Computed values

Ba4Sc3O8(103) surface in I4/mmm | DFT (r2SCAN) (remark: may be polar) | surface energy 0.72 J/m2
Heusler Co2MnSi, double counting: fixed, kelvin: 600 | r2SCAN+DMFT at 600 K with a fixed double counting, paramagnetic | paramagnet's gap by DMFT 0.0 eV | paramagnet's largest lasting local moment along one axis by DMFT 3.23 μB | largest instantaneous local moment along one axis by DMFT 3.45 μB; vs measured: Co2MnSi (full-Heusler, Fm-3m): band gap = 0 eV (metallic, no gap)